gallium nitride, tantalum substitutional on gallium (TaGa), charge +1, spin 1/2, about Cs symmetry, nucleus: Ga with 4 N at 1.94 to 1.98 Å, 3.31 Å from the atom with the most spin by DD-PBE0 on HSE06 geometries (remark: the isotropic part lacks core polarization) => Fermi contact term for ⁶⁹Ga 139 MHz, anisotropic part (A∥ − a_iso)/2 of the ⁶⁹Ga hyperfine interaction 5.93 MHz